Computed values

Calculations on WOCl4 adsorbed on Si-terminated tetragonal WSi2(112) precovered with 14.5 Si per nm² (1.24 nm² cell) with rev-vdW-DF2 (remark: this method missed its lab check on clean surfaces; the surface itself rearranges; the layer rearranges into a lower form than its reference; an adsorbed state may be short-lived; the search may have missed a lower arrangement of the layer; the clean surface was searched harder than the layer) yield a change in adsorbate binding energy from the clean surface (positive = weakened, negative = strengthened) of 0.39 eV.
With r2SCAN+rVV10, we obtain for a gain peak (mostly the antisymmetric deformation of CH3 bonded to N) in the infrared difference spectrum (after less before, reacting groups only, field normal to the surface, 20 cm-1 line width) of the step SiMe3(NMe2) → SiMe3* + NMe2* on bare Cu(111) (0.9 nm² cell) (remark: such values missed their lab check in r2SCAN+rVV10; the product may have lower forms) a harmonic wavenumber of 1485 cm⁻¹.
Calculations on an N vacancy near the interface of a SiO2 layer on the polar faces of GaN (3.2 Å into the GaN from interface 2 (N-face (000-1) GaN against SiO2), site bonded to 4 Ga) with HSE06 hybrid DFT (remark: one site in one model; not converged with the cell's size; this method missed its lab check) yield an effective electron correlation energy, U_eff, of the defect in charge state +2 of -0.14 eV and an effective electron correlation energy, U_eff, of the defect in charge state +1 of 2.24 eV.
With ωB97M-V/SMD//B3LYP-D4, we obtain for the intermediate in the aqueous cleavage of the Si-N bond of Si(OPO(OH)2)(OH)2-NHSiH3 (a cluster model of nitride in phosphoric acid) by water (helped by NH3) (3 further explicit waters, etchant at 1 mol/L, associative path; at this point: adduct) a Wiberg bond index (WBI) for the Si-N bond to the departing group of 0.39, an IAO-derived charge of the silicon center of 1.84 e and an intrinsic atomic orbital (IAO) charge of the departing nitrogen of -0.94 e.
With transition-state theory on RPBE//r2SCAN+rVV10, we obtain for the reaction OH* + NH3 → NH2* + H2O (surface group's replacement) on hydroxylated anatase TiO2(001), with 4.7 terminal OH per nm² (1.28 nm² cell) (remark: not checked against measurements; a barrierless path may exist; the barrier may be largely the molecule's release from another site) a log10(rate/s⁻¹) per free site from the gas at 1 Torr, 100 °C of -15.2, a log10(rate/s⁻¹) per free site from the gas at 1 Torr, 200 °C of -11.6, a log10(rate/s⁻¹) per free site from the gas at 1 Torr, 300 °C of -9.1 and a log10(rate/s⁻¹) per free site from the gas at 1 Torr, 400 °C of -7.4.
With HSE06 hybrid DFT, we obtain for K_ad on free-standing monolayer PdSe2 (pentagonal) (remark: such sites, shapes and spins missed their lab check) a net spin polarization N_↑ − N_↓ in the +1 charge state of 0.0 μB, a separation between the K atom and its closest neighbour, Se, for q = +1 of 3.34 Å, a Δz of K above the outermost atomic plane (q = +1) of 2.08 Å, a net atomic charge of K from Bader analysis, charge state +1 of 0.90 e, a net spin polarization N_↑ − N_↓ in the 0 charge state of 1 μB and a separation between the K atom and its closest neighbour, Se, for q = 0 of 3.17 Å.
With one-shot HSE06 on r2SCAN+rVV10 orbitals and geometries, we obtain for a free-standing (-111) film of 6 cation layers cut from monoclinic (P21/c) ZrO2 (bare, doped with 1 Y for Zr and 1 interstitial H per 44 Å² cell, dopants in the second cation layer) (remark: not checked against measurements) a solution energy, taking up bixbyite Y2O3 and H2O and giving off monoclinic ZrO2 of 0.236 eV per Y.
With B3LYP-D4/C-PCM, we obtain for the transition state in the aqueous cleavage of the Si-Si bond of SiH2(SiH3)-SiH3 (a cluster model of silicon) by water (1 further explicit water, in pure water, direct path with no adduct; at this point: Si-O forms, Si-Si breaks and H transfer) a Si(central)–Si(leaving) bond length of 3.071 Å, an absolute value of the imaginary frequency of 153 cm⁻¹, an incipient Si–O bond length of 1.769 Å and a ∠(forming bond, bond to LG) of 77 degrees.
With r2SCAN molecular dynamics, we obtain for the recoil ejection of HfF from the surface of hydroxylated monoclinic HfO2(001), with 7.6 bridging OH per nm², then modified (OH replaced by F: 0.9 per nm²) (kick along the outward normal to the group HfF as a whole with ligands that it shared with its neighbours, which has 5 Hf-O and 1 F-Hf bonds to the surface and whose Hf lies 1.75 Å below the highest atom, 1.06 nm² cell at 0 K) (remark: not checked against measurements; may be off, as the trajectory didn't conserve energy well; it passes close to another atom; the threshold for a recoil of one of its atoms alone could be quite different) a threshold kick energy for the Hf to escape as HfFO(OH) of 17.7 eV.
With PBEsol on rescaled r2SCAN geometries, we obtain for a free-standing 0.7 nm thick (110) film of Nb [Im-3m] (3 atomic layers, with 6.4 N atoms/nm² adsorbed in an ordered layer on the top face, 300 K, current along [1-1-1]) (remark: not checked against measurements) a ballistic conductance normalised to width of 9.30 G₀/nm, a ballistic conductance per unit area of 1.03 ×10¹⁵ S/m², a ballistic G/A as a fraction of the bulk value of 0.539, a conductivity relative to bulk at the same constant relaxation time of 0.359 and a ballistic conductance relative to the clean film along the same crystal direction of 0.677.
Calculations on a Ga atom (bonded to 4 O; 2.70 Å from the defect) at an O vacancy (charge +2; the missing O was bonded to 2 In and 2 Zn; nearest metals Zn at 2.1 Å, In at 2.2 Å, In at 2.3 Å, Zn at 2.5 Å and Ga at 2.7 Å) in InGaZnO4 quenched into the amorphous state at 3 K ps⁻¹ with r2SCAN meta-GGA (remark: such values missed their lab check; a learned potential made the glass; includes a lasting rearrangement of the glass) yield a C_Q(⁷¹Ga) of 14.5 MHz and an electric-field-gradient (EFG) asymmetry η of 0.46.
With HSE06 hybrid DFT, we obtain for Ge_Si–Li_i in alpha-quartz SiO2 (charge 0, spin 1/2, about C1 symmetry, nucleus: O with 1 Si at 1.60 Å and 1 Ge at 1.81 Å, 1.81 Å from the atom with the most spin) (remark: this charge is never the stable one) a Fermi contact hyperfine coupling a_iso of ¹⁷O of -122 MHz, a ¹⁷O dipolar hyperfine coupling T (A∥ = a_iso + 2T) of -28.0 MHz, a ¹⁷O CQ of -4.83 MHz, an EFG asymmetry (Vxx − Vyy)/Vzz of 0.67, a Voronoi atomic spin population ρ of 0.166 electrons and a s-orbital spin population in the atom's PAW sphere of 0.014 electrons.
With HSE06 on r2SCAN geometries, we obtain for an O atom (bonded to 1 In, 1 Ga and 2 Zn; 3.59 Å from the defect) at interstitial H (charge -1; as a hydroxyl; nearest metals Zn at 2.4 Å, Ga at 2.4 Å, In at 2.7 Å, Zn at 2.8 Å and Zn at 2.8 Å) in a-InGaZnO (In:Ga:Zn = 1:3:2) (remark: such values missed their lab check; a learned potential made the glass; metals trap two of the electrons, and in HSE06 such forms are almost never as stable as charge +1) an electric quadrupole coupling constant C_Q of the O-17 nucleus of -3.00 MHz.
With RPBE//rev-vdW-DF2, we obtain for the elementary step Ta(CH3)Cl2* → Ta(CH3)Cl* + Cl* on the N-terminated (10-11) surface of ε-phase TaN (remark: this method puts whole depositions too far uphill) a ΔE of reaction with adsorbates at infinite separation of -0.56 eV.
Calculations on an O atom (neighbours Ga at 1.80 Å (which has 4 O), In at 2.05 Å (5 O), Zn at 2.08 Å (5 O); 2.51 Å from the defect) at an O vacancy holding two H (charge 0; as two H on metals; the missing O was bonded to 1 Ga and 3 Zn; nearest metals Zn at 1.9 Å, Zn at 2.0 Å, Zn at 2.5 Å, Ga at 3.2 Å and Zn at 3.3 Å) in a-InGaZnO (In:Ga:Zn = 2:1:3) with HSE06 ΔSCF on r2SCAN geometries (remark: not checked against measurements; a learned potential made the glass) yield an O 1s core-level shift (CLS) from the mean O binding energy in the pristine film of -0.43 eV.
With r2SCAN+rVV10, we obtain for rock salt AlN with B on 4.17% of the cation sites and La on 4.17% of the cation sites (stress-free, one quasi-random Al44B2La2N48 cell) (remark: not checked against measurements) an a-axis length of 4.126 Å.